DFT results

r²SCAN+rVV10 predicts that a two-dimensional structure of GeSc2Se4 (strained +0.75% along both in-plane axes) (remark: doubtful) has an ionization energy of 5.19 eV. r²SCAN+rVV10 gives a two-dimensional structure of MoSSe (uniaxial strain of +2% in the sheet plane, transverse to the shortest primitive vector) (remark: doubtful) an ionization energy of 6.23 eV. DFT-LDA gives a two-dimensional structure of ScTeCl (uniaxial strain of +2.4% in the sheet plane, transverse to the shortest primitive vector) an ionization energy of 7.08 eV. DFT-LDA predicts that a sheet of In2TeSe (+2% uniaxial strain in its plane, at right angles to a shortest lattice vector) (remark: doubtful) has an ionization energy of 5.44 eV. GGA-PBEsol predicts that a two-dimensional structure of CsF (lattice parameters set to TlF values) has an ionization energy of 4.23 eV. revPBE predicts that a two-dimensional structure of MoWS4 (lattice parameters set to WMoSe4 values) has an ionization energy of 5.50 eV. GGA-PBE predicts that a two-dimensional structure of SnGeS2Se2 has an ionization energy of 5.87 eV. GGA-PBEsol predicts that a two-dimensional structure of GeBiSbTe4 (uniaxially strained by +1.5% along a shortest lattice vector) (remark: doubtful) has an ionization energy of 4.62 eV.